{"compound": "ordered Nb₀.₈Ta₀.₂W", "space_group": "P4/mmm, No. 123", "method": "GGA-PBEsol", "calculated band gap [eV]": 0.00}
{"compound": "Sc2TaFe", "space_group": "Imm2", "method": "HSE", "calculated band gap [eV]": 0.00}
{"compound": "ZrTaReMoS8", "space_group": "Pmm2", "method": "HSE06+D3(BJ)", "calculated band gap [eV]": 0.00}
{"compound": "Al2PAs", "space_group": "Pmn21", "system": "-2.4% uniaxial strain along [010]", "method": "HSE", "calculated band gap [eV]": 2.18}
{"compound": "FeOF", "space_group": "P41212", "method": "PBEsol+DMFT", "remark": "not the ground state", "calculated band gap [eV]": 4.11}
{"compound": "RuCo₂Ni₂Al₅", "space_group": "R3m, No. 160", "method": "HSE", "calculated band gap [eV]": 0.00}
{"compound": "WTiSn₂Se₈", "space_group": "C2/m, No. 12", "system": "(001) biaxial strain, ε = +1%", "method": "revTPSS", "calculated band gap [eV]": 0.00}
{"compound": "Ti₈Sn", "space_group": "I4/mmm, No. 139", "method": "PBEsol+DMFT", "calculated band gap [eV]": 0.00}